Simulation summary

## surface reaction CF₂O_ads → CFO_ads + F_ads on single-crystal W(110)
optB88-vdW//rev-vdW-DF2 results
remark: not checked against measurements
reaction energy with each species adsorbed separately: -1.92 eV

## surface reaction CF₂O_ads → CFO_ads + F_ads on single-crystal Ir(211)
r²SCAN+rVV10//rev-vdW-DF2 results
remark: not checked against measurements
reaction energy with each species adsorbed separately: -1.23 eV

## the reaction Ta(NH3)Cp(CO)2* → TaCp(CO)2* + NH3* on N-terminated ε-TaN(10-11)
r²SCAN+rVV10//rev-vdW-DF2 results
remark: this method puts whole depositions too far uphill; a bond is so stretched that an adsorbate may be little more than its pieces; a pose with a barely broken bond is lower
reaction energy with each species adsorbed separately: -0.88 eV

## surface reaction CHCHCHCHCHO_ads → CHCCHCHCHO_ads + H_ads on single-crystal Mo(110)
rev-vdW-DF2 results
remark: not checked against measurements
reaction energy with each species adsorbed separately: -0.69 eV

## the reaction Ti(cyclo[CCHCHCHCH])* → Ti* + cyclo[CCHCHCHCH]* on Si-terminated C54-TiSi2(111) precovered with 8.8 Si per nm², 1.36 nm² cell
optB88-vdW//rev-vdW-DF2 results
remark: this method puts whole depositions too far uphill
reaction energy with each species adsorbed separately: 1.88 eV

## bare Ru(0001), reaction BuNH2 → C4H10N* + H* (by N-H scission; BuNH2 = butylamine), 1.01 nm² cell
r²SCAN+rVV10 results
remark: not checked against measurements
ΔE, separated reactants → adsorbed products: -2.02 eV

## carbon-depositing step CCC* → C2* + C* on silicon-terminated Mo₃Si(110)
rev-vdW-DF2 results
remark: not checked against measurements
reaction energy with each species adsorbed separately: 0.30 eV

## CH₃C(CH)NCH(a) → CH₂C(CH)NCH(a) + H(a) on the Si-terminated (111) face of CoSi₂
RPBE//rev-vdW-DF2 results
remark: not checked against measurements
reaction energy with each species adsorbed separately: 0.47 eV

## TaCl₅(a) → TaCl₄(a) + Cl(a) on the Si-terminated (101̄2) face of TaSi₂
r²SCAN+rVV10//rev-vdW-DF2 results
remark: this method puts whole depositions too far uphill
reaction energy with each species adsorbed separately: -0.50 eV

## amorphous SiO_x (x = 1.75) in a supercell of composition Si₄₀O₇₀, reaction Si-O + NH3 → Si-NH2 + H-O of one molecule with one Si-O bond, for one 1.63 Å Si–O bond selected for low product energy, attacked Si coordinated by 4 O, leaving O by 2 Si, Si–O–Si angle 139°
r²SCAN+rVV10 results
remark: this method missed its lab check on reaction energies; the glass is a bond-switching model
reaction energy ΔE referenced to the isolated molecule and the bare glass, negative if favorable: -0.24 eV

## a-SiO₂ slab with 4.1 surface OH per nm², reaction O-H* + MoO2Cl2 → O-MoO2Cl* + HCl at a full inhibitor layer of butanoic acid (bound by nPrCOOH + OH* → C4H7O2* + H2O; 3.4 per nm²), 1.45 nm² supercell
optB88-vdW//r²SCAN+rVV10 results
remark: not checked against measurements; one patch of a glass that a learned potential made; the separated products may be too high; the slab has a lower form
reaction energy from the separated reactants to the separated products: 0.62 eV

## *CH₂OH → *CHOH + *H on the N/Ti-terminated TiN(100) facet
RPBE//rev-vdW-DF2 results
remark: not checked against measurements
reaction energy with each species adsorbed separately: 1.30 eV

## CH₃CH(CH₂)NC(CH₃)NCH(CH₃)CH₃* + O* → CH₃CH(CH)NC(CH₃)NCH(CH₃)CH₃* + OH* step on the (0001) surface of Co
r²SCAN+rVV10//rev-vdW-DF2 results
remark: not checked against measurements
reaction energy with each species adsorbed separately: 0.19 eV

## amorphous Ta2O5 with 4.7 OH per nm², reaction O-H* + HfCl4 → O-HfCl3* + HCl, 1.27 nm² cell
rev-vdW-DF2//r²SCAN+rVV10 results
remark: not checked against measurements; one patch of a glass that a learned potential made; the slab has a lower form
ΔE, separated reactants → adsorbed products: -1.53 eV

## reaction Ti(N(CH3)2)Cl* → Ti(N(CH3)2)* + Cl* on Al-terminated Al3Ti(110)
rev-vdW-DF2 results
remark: this method puts whole depositions too far uphill; the program warned about an electronic state
reaction energy with each species adsorbed separately: 0.93 eV

## surface decomposition of Pt(CH₂)* to Pt* + CH₂* over Pt(111)
rev-vdW-DF2 results
remark: this method puts whole depositions too far uphill
reaction energy with each species adsorbed separately: 0.28 eV

## Si(111), with one F on each top Si atom, etch step (*Si)3Si• + HF(g) → (*Si)3SiF + H(g) (the dangling bond taking F from HF), 1.15 nm² cell
rev-vdW-DF2//r²SCAN+rVV10 results
remark: not checked against measurements
reaction energy from the separated reactants to the separated products: 0.38 eV

## a-HfO₂ slab with 6.7 surface OH per nm², reaction O-H* + HfCp(NMe2)3 → O-Hf(C5H5)(NMe2)2* + HNMe2 (HfCp(NMe2)3 = (cyclopentadienyl)tris(dimethylamido)hafnium) at a full inhibitor layer of CF3COOH (bound by CF3COOH + OH* → C2O2F3* + H2O; 4.2 per nm²), 1.19 nm² supercell
r²SCAN+rVV10 results
remark: not checked against measurements; a surface atom is drawn up, over an unknown barrier; one patch of a glass that a learned potential made
ΔE, separated reactants → adsorbed products: -0.45 eV
reaction energy from the separated reactants to the separated products: 0.09 eV

## hydrogenated amorphous silicon carbon nitride (SiCN:H) with 39 at.% H (model composition Si₃₆N₂₂C₂₈H₅₄), reaction Si-CH3 + CH3OH → Si-OCH3 + CH4 of one molecule with one Si-CH3 bond, at one representative 1.87 Å Si–C bond, attacked Si coordinated by 1 H and 3 C, leaving C by 3 H and 1 Si at 105°, 113° and 114° to that bond
r²SCAN+rVV10 results
remark: this method missed its lab check on reaction energies; the glass is a bond-switching model
energy of reaction (referenced to the free gas and pristine glass, with the byproduct desorbed to the gas phase, negative when favorable): -1.32 eV

## clean Cu(111), reaction Ru(tmm)(CO)3 → Ru(tmm)(CO)2* + CO* (Ru(tmm)(CO)3 = tricarbonyl(trimethylenemethane)ruthenium) at a full inhibitor layer of ethanethiol (bound by EtSH → C2H5S* + ½ H2; 6.1 per nm²), 1.48 nm² supercell
rev-vdW-DF2//r²SCAN+rVV10 results
remark: not checked against measurements; a surface atom is drawn up, over an unknown barrier
ΔE, separated reactants → adsorbed products: 1.44 eV

## AlH₃ + CuCl → AlH₃Cl + Cu reaction with all species adsorbed on Al-terminated θ-CuAl₂(001)
rev-vdW-DF2 results
remark: this method puts whole depositions too far uphill; the surface itself rearranges
reaction energy with each species adsorbed separately: -0.10 eV

## the reaction CH3NH2* → CH3NH* + H* on Al/Ni-terminated NiAl(110)
rev-vdW-DF2 results
remark: not checked against measurements
reaction energy with each species adsorbed separately: 0.23 eV

## conversion of Al(CH₃CH(CH₂)CH₃)2 and TaI₅ into Al(CH₃CH(CH₂)CH₃)2I and TaI₄ (all adsorbed) on the aluminum-terminated (110) face of Al₃Ta
RPBE//rev-vdW-DF2 results
remark: this method puts whole depositions too far uphill
reaction energy with each species adsorbed separately: -1.39 eV

## MgSiO₃ in non-crystalline form, reaction Mg-O + HF → Mg-F + H-O of one molecule with one Mg-O bond, search over bonds of this kind, lowest result
PBE0-D3(BJ) on r²SCAN+rVV10 geometries results
remark: the same calculation in r2SCAN+rVV10 missed its lab check on reaction energies; a learned potential made the glass; the search is unsure in glasses with a metal
reaction energy ΔE referenced to the isolated molecule and the bare glass, negative if favorable: -1.61 eV